Calculations on a surface Ru atom (bonded to H and 9 Ru; 1.2 Å below the adsorbate-free surface's top heavy atom) beside intact adsorbed HexSH on (2×2)-O/Ru(0001) (0.25 ML, hcp hollow) (adsorbed at a surface density of 0.99 × 10¹⁴ per cm²) with PBEsol ΔSCF on r2SCAN+rVV10 geometries (remark: its lab check passed, but had no case like this) yield a Ru 3d5/2 core-level binding energy (CLBE, Fermi-level reference, aligned to one measured peak) of 279.60 eV and a Ru 3d5/2 chemical shift referenced to the substrate's own Ru 3d5/2 line of -0.39 eV.